Simulation summary

Q: What does r2SCAN+rVV10 give for Mg substituting for Al paired with O substituting for N at the 180° domain wall on (11-20) in wurtzite AlN (the armchair inversion boundary, charge 0, defect at (0.333, 0.667, 0) and (-0.333, 0.333, 0) of the non-polar parent's cell, one defect per 107 Å² of wall, wall moving held flat) (remark: not checked against measurements)?
A: The highest overall climb for the wall to pass the defect (easier direction) is 2.149 eV, the highest overall climb for the wall to pass the defect (harder direction) is 2.157 eV and the barrier for the same area of wall without the defect is 2.042 eV.

Task: estimate the HSE06 on r2SCAN+rVV10 geometries result for La in place of Hf at the head-to-tail 90° domain wall on (011) in polar orthorhombic (Pca21) HfO2 (a twin that exchanges b and c, by the operation (a,c,b), charge -1, defect at (0, 0, 0) of the non-polar parent's cell, one defect per 74 Å² of wall, wall moving with oxygen staying in its cation tetrahedron) (remark: not checked against measurements; the periodic cell distorts the wall's potential step; the wall slides freely from some places; uncorrected for its images' field, which can attract the wall).
Answer: highest overall climb for the wall to pass the defect (easier direction) 0.274 eV and highest overall climb for the wall to pass the defect (harder direction) 0.427 eV

Task: estimate the r2SCAN on r2SCAN+rVV10 geometries result for a vacancy of O at the 180° domain wall on (010) in polar orthorhombic (Pca21) HfO2 (with the tetragonal pattern kept and the polar layers in register, at -1% biaxial strain across the polar axis, charge +2, defect at (0.25, 0.75, 0.25) of the non-polar parent's cell, 3-fold O site, one defect per 53 Å² of wall, wall moving with oxygen staying in its cation tetrahedron) (remark: not checked against measurements; the wall slides freely from some places; uncorrected for its images' field, which can attract the wall).
Answer: highest overall climb for the wall to pass the defect (easier direction) 0.806 eV and highest overall climb for the wall to pass the defect (harder direction) 0.827 eV

Q: What does r2SCAN on r2SCAN+rVV10 geometries give for Y substituting for Al paired with O substituting for N at the 180° domain wall on (10-10) in wurtzite AlN (the zigzag inversion boundary IDB*, charge +1, defect at (0.333, 0.667, 0) and (-0.333, 0.333, 0) of the non-polar parent's cell, one defect per 93 Å² of wall, wall moving held flat) (remark: not checked against measurements; uncorrected for its images' field, which can attract the wall)?
A: The highest overall climb for the wall to pass the defect (easier direction) is 3.302 eV and the highest overall climb for the wall to pass the defect (harder direction) is 3.392 eV.